BaCrPa2N5 [Immm] by DFT (r2SCAN) => net magnetization 0.00 μB per atom
potassium platinum fluoride K35PtF39 [P4/m] by r2SCAN+rVV10 => net magnetization 0.00 μB per atom
UON [P4/nmm] by DFT (r2SCAN) => net magnetization 0.33 μB per atom
NiAs-type ZrTe by DFT (r2SCAN) => net magnetization 0.00 μB per atom